Simulation summary

reaction Ru(cymene)(tmm)* + O* → Ru(tmm)* + cyclo[C(CH(CH3)2)CH(O)CHC(CH3)CHCH]* on Ru(0001), cymene: p-cymene, tmm: trimethylenemethane by r2SCAN+rVV10//rev-vdW-DF2 (remark: the same calculation in rev-vdW-DF2 missed its lab check; the path may rise further; only an estimate, as no saddle converged) → E_a relative to separately adsorbed reactants 2.67 eV
MoF5* + B* → MoF4* + BF* on Mo(110) predosed to 23.2 B per nm², 1.12 nm² cell by r2SCAN+rVV10//rev-vdW-DF2 (remark: the same calculation in rev-vdW-DF2 missed its lab check on clean surfaces' barriers; a ligand has nearly left the adsorbed molecule; the barrier may be too high, as the path starts above the reactants' lowest state; only an estimate, as no saddle converged) → E_a relative to separately adsorbed reactants 1.72 eV